Computed values

Ag2CuZn3 in Cmmm, (010) surface, 12.6 Å film by PBEsol => specific surface energy 1.27 J/m²
(010)-oriented Sc6Ge2PTe3 surface in C2/m, #12, thickness t = 5.9 Å by r2SCAN => specific surface energy 1.32 J/m²
(100)-oriented KLiS surface in P4/nmm, #129, thickness t = 12.8 Å by PET-OMAD-S (machine-learned potential) => specific surface energy 0.47 J/m²
(010)-oriented Ta3W2Mo3 surface in Immm, #71, thickness t = 6.7 Å by HSE06 (remark: doubtful: it includes the strain energy of another functional's geometry) => specific surface energy 3.39 J/m²
(11-20)-oriented BaLaAu4 surface in P6/mmm, #191, thickness t = 7.1 Å by MACE-MPA-0 (machine-learned potential) => specific surface energy 0.65 J/m²
(100)-oriented VIr5 surface in Cmmm, #65, thickness t = 7.6 Å by r2SCAN => specific surface energy 3.38 J/m²
(100)-oriented SrTe3 surface in P-421m, #113, thickness t = 3.9 Å by LDA (remark: doubtful: it includes the strain energy of another functional's geometry) => specific surface energy 0.42 J/m²
(100)-oriented Zr2TiO6 surface in P42/mnm, #136, thickness t = 9.5 Å by SevenNet-l3i5+D3(BJ) (machine-learned potential) => specific surface energy 1.26 J/m²
(10-10)-oriented Pd2NiSb6 surface in P-31m, #162, thickness t = 17.2 Å by HSE06 (remark: doubtful: it includes the strain energy of another functional's geometry) => specific surface energy 0.73 J/m²
(010)-oriented Ca2ScBiO6 surface in P21/c, #14, thickness t = 5.8 Å by SevenNet-l3i5+D3(BJ) (machine-learned potential) => specific surface energy 1.39 J/m²
(110)-oriented Co3Al surface in Fm-3m, #225, thickness t = 5.9 Å by PBEsol => specific surface energy 2.39 J/m²
In5NP3As in R3m, (11-20) surface, 6.1 Å film by PBEsol => specific surface energy 0.62 J/m²
(001)-oriented Ca3InN3 surface in Cmcm, #63, thickness t = 5.0 Å by vdW-DF-C09 (remark: doubtful: it includes the strain energy of another functional's geometry) => specific surface energy 0.87 J/m²
(001)-oriented Ba5Sb4 surface in Cmce, #64, thickness t = 13.5 Å by r2SCAN => specific surface energy 0.42 J/m²
Pd8Zn2Sb in C2/m, (110) surface, 7.7 Å film by HSE06 (remark: doubtful: it includes the strain energy of another functional's geometry) => specific surface energy 1.38 J/m²
(001)-oriented Y2HfN3 surface in I4/mmm, #139, thickness t = 14.1 Å by r2SCAN => specific surface energy 1.03 J/m²